Computed values

[MACE-MPA-0 (machine-learned potential)] TiPtZn (P-3m1) (remark: without LO-TO splitting): highest-frequency Γ mode without LO–TO splitting = 255 cm^-1
[SCAN] MgSe2 (R-3m), +3.6% biaxial strain in the (0001) plane: strain-induced change in total energy = 17.65 meV atom⁻¹, average in-plane normal stress (+ tensile, − compressive) = 3.094 GPa
[HSE06 hybrid DFT] Sr2MnZnO2Se2 (Cm): theoretical band gap = 2.77 eV
[DFT (PBEsol)] TaNiCo (P6_3/mmc), in the TaIrCo lattice: magnetization M = 0.00 μ_B/atom
[DD-r²SCANH] LiNbO3-type MgTiO3 (R3c): theoretical direct gap Eg,dir = 6.046 eV [lab value: MgTiO3 (geikielite, R-3): band gap 3.7 eV]
[rMS-RPBEl] TaMoCN (Imm2): mean atomic volume = 10.6 A^3/atom
[r2SCAN meta-GGA] Au2AgIn (I-4m2): ρ(300 K) = 9.4 uOhm cm
[DFT (PBEsol)] Ag2CdSiS4 (Pmn2_1): K0 = 66 GPa
[r2SCAN meta-GGA] LaRh2Li4 (I4/mmm): mean atomic volume = 16.1 A^3/atom
[DFT (PBEsol)] Ni2PtMn (P4/mmm): K0 = 216 GPa
[DFT (PBEsol)] Cs3As (Fm-3m): theoretical density = 4.797 g/cc, avg. NN distance rNN = 3.762 angstrom, cell length a = 8.688 angstrom, ⟨d⟩ from the Cs site to its 8 NNs = 3.762 angstrom
[r²SCAN+SOC] Y2BC3 (Imm2) (remark: doubtful: it includes the strain energy of another functional's geometry): E_f = 0.12 eV atom⁻¹
[r2SCAN meta-GGA] Cs2SiCl5I (I4mm): reciprocal of the direction-averaged inverse hole effective mass = 1.203 m_e
[r2SCAN meta-GGA] AuCu2SiS4 (I-42m): mean atomic volume = 18.5 A^3/atom
[PET-OMat-S (machine-learned potential)] AuIrSe2 (R-3m): wavenumber of the lowest-lying optical phonon at the Brillouin zone centre (negative if imaginary) = 63.57 cm^-1
[DFT (PBEsol)] TaNbP2 (Pmm2) (remark: without LO-TO splitting): highest-frequency Γ mode without LO–TO splitting = 402 cm^-1
[MACE-MPA-0 (machine-learned potential)] Rb2PbSe2O8 (R-3m): modulus of rigidity (Hill average) = 13.60 GPa, polycrystalline Young's modulus (Hill) = 35.22 GPa, single-crystal elastic constant C11 = 53.31 GPa, single-crystal elastic constant C12 = 27.95 GPa, single-crystal elastic constant C13 = 14.63 GPa, single-crystal elastic constant C33 = 42.17 GPa
[DFT (PBEsol)] MgNiIn (I4mm): near-Fermi-level density of states (DOS, window half-width ≈ 0.2 eV) = 0.391 states/eV per atom, average Fermi velocity = 6.401 10⁵ m/s, modulus of rigidity (Hill average) = 34.47 GPa, polycrystalline Young's modulus (Hill) = 90.21 GPa, single-crystal elastic constant C11 = 116.5 GPa, single-crystal elastic constant C12 = 78.81 GPa
[Stillinger-Weber (force field)] Cd3STe2 (Imm2), -2% (001) biaxial strain: wavenumber of the lowest-lying optical phonon at the Brillouin zone centre (negative if imaginary) = 68.17 cm^-1
[PET-MAD-S 1.6 (machine-learned potential)] LaPbSbO6 (P312): single-crystal elastic constant C44 = 56.50 GPa, polycrystalline Poisson's ratio ν (Hill average) = 0.321, longitudinal wave velocity of the polycrystalline aggregate = 5.263 km/s, isotropic aggregate VS = 2.703 km/s, Debye temperature ΘD from the average sound velocity = 366.0 K
[DFT (PBEsol)] CaNb2O6 (C2/m), +0.5% (001) biaxial strain: strain-induced change in total energy = 0.456 meV atom⁻¹, average in-plane normal stress (+ tensile, − compressive) = 1.072 GPa
[r²SCAN+D3(BJ)] PNO2F6 (C2/m), at 2 GPa: wavenumber of the lowest-lying optical phonon at the Brillouin zone centre (negative if imaginary) = 57.84 cm^-1
[MACE-MPA-0 (machine-learned potential)] Be2Ge2P3Sb (C2): E_f = -0.15 eV atom⁻¹
[Stillinger-Weber (force field)] CdZn3Hg2S5Se (Cm): wavenumber of the lowest-lying optical phonon at the Brillouin zone centre (negative if imaginary) = 54.94 cm^-1
[DFT (PBEsol)] Cs3TaO2S2 (Imm2), at 1.5 GPa: wavenumber of the lowest-lying optical phonon at the Brillouin zone centre (negative if imaginary) = -76.50 cm^-1, one-third of the trace of the high-frequency dielectric tensor = 3.419, directionally averaged long-wavelength refractive index = 1.849
[DFT-LDA] Ti4AuAsC2 (P-6m2), in the Ti4AuAsN2 lattice: near-Fermi-level density of states (DOS, window half-width ≈ 0.2 eV) = 0.693 states/eV per atom
[SevenNet-l3i5+D3(BJ) (machine-learned potential)] BaSrLa4Cd2O10 (I422): single-crystal elastic constant C44 = 5.15 GPa, polycrystalline Poisson's ratio ν (Hill average) = 0.393
[r²SCAN+D3(BJ)-ATM] AuGaSSe (P6_3mc): near-Fermi-level density of states (DOS, window half-width ≈ 0.2 eV) = 0.655 states/eV per atom
[AM05] Ga5N3P2 (R-3m): near-Fermi-level density of states (DOS, window half-width ≈ 0.2 eV) = 0.225 states/eV per atom
[DFT (PBEsol)] InCu2Bi (Pm), at 8 GPa (remark: without LO-TO splitting): highest-frequency Γ mode without LO–TO splitting = 223 cm^-1
[DFT-LDA] ordered Sr0.5Ca0.5O2 (C2), -3% (001) biaxial strain: mean atomic volume = 12.8 A^3/atom
[r2SCAN meta-GGA] TaSiCSn (R3m): wavenumber of the lowest-lying optical phonon at the Brillouin zone centre (negative if imaginary) = 55.23 cm^-1